{"formula": "CoNi3", "sg": "I4/mmm", "xc": "r2SCAN", "net magnetic moment μ [Bohr magnetons per atom]": 1.03, "measured": "Co0.25Ni0.75 (alloy, Fm-3m): saturation moment per atom 0.89 μB"}
{"formula": "Cr5Ge3C", "sg": "P6_3/mcm", "xc": "MVS", "net magnetic moment μ [Bohr magnetons per atom]": 0.89}
{"formula": "Ti9Mn3CN2", "sg": "P-3m1", "xc": "optPBE-vdW", "net magnetic moment μ [Bohr magnetons per atom]": 0.48}
{"formula": "WCr2PtC", "sg": "P4/mmm", "case": "+1% biaxial strain in the (001) plane, other dimensions held", "xc": "HISS", "net magnetic moment μ [Bohr magnetons per atom]": 0.08}
{"formula": "Mn2MoN", "sg": "R3m", "case": "+2% biaxial strain in the (11-20) plane, other dimensions held", "xc": "PBEsol", "net magnetic moment μ [Bohr magnetons per atom]": 0.43}
{"formula": "TaCo", "sg": "Pm-3m", "case": "-3% biaxial strain in the (001) plane", "xc": "r2SCAN", "remark": "not the ground state", "net magnetic moment μ [Bohr magnetons per atom]": 0.92}
{"formula": "Mn3Co2Ni7", "sg": "Pmmm", "case": "uniaxial strain ∥ [100]: -2.25%, transverse dimensions constant", "xc": "PBEsol", "net magnetic moment μ [Bohr magnetons per atom]": 1.08}
{"formula": "Fe3Co2Al3", "sg": "R3m", "case": "at 3 GPa", "xc": "PBEsol", "net magnetic moment μ [Bohr magnetons per atom]": 0.42}
{"formula": "CuMn2O4", "sg": "Fd-3m", "case": "up-up-down-down antiferromagnetic order", "xc": "AM05", "net magnetic moment μ [Bohr magnetons per atom]": 0.00}
{"formula": "hexagonal Mn5Ge3", "sg": "P63/mcm", "case": "-1.2% biaxial strain in the (0001) plane", "xc": "r2SCAN", "net magnetic moment μ [Bohr magnetons per atom]": 1.80, "measured": "unstrained Mn5Ge3 (Mn5Si3 type, P63/mcm): saturation moment per atom 1.56 μB"}
{"formula": "DyPo", "sg": "R-3m", "case": "+2.4% biaxial (11-20) strain at constant perpendicular cell length", "xc": "PBEsol", "net magnetic moment μ [Bohr magnetons per atom]": 0.00}
{"formula": "Mn3CoNi4", "sg": "P4/mmm", "case": "(001) biaxial strain, ε = -3%", "xc": "r2SCAN", "net magnetic moment μ [Bohr magnetons per atom]": 1.84}
{"formula": "H4NiO2F2", "sg": "C2/m", "xc": "r2SCAN", "net magnetic moment μ [Bohr magnetons per atom]": 0.22}
{"formula": "MnCu14Al", "sg": "P4/mmm", "xc": "mTASK", "net magnetic moment μ [Bohr magnetons per atom]": 0.28}
{"formula": "PbFe4As10O22", "sg": "P-1", "case": "-1% biaxial strain in the (001) plane", "xc": "HSE06", "remark": "not the ground state", "net magnetic moment μ [Bohr magnetons per atom]": 0.54}
{"formula": "SrVF6", "sg": "R-3m", "case": "spins alternating (10-11) planes", "xc": "r2SCAN", "net magnetic moment μ [Bohr magnetons per atom]": 0.00}